compound & space group & case & functional & remark & isotropic ⁹¹Zr hyperfine coupling a [MHz] \\
\hline
monoclinic ZrO2 & P21/c & La on Zr's site next to interstitial H, charge +1, spin 1/2, about C1 symmetry, nucleus: Zr with 7 O at 2.03 to 2.32 Å, 3.95 Å from the atom with the most spin & HSE06 hybrid DFT & a lower, rearranged state exists; the isotropic part is numerically unsure by about 3 MHz; the isotropic part lacks core polarization & -7.51 \\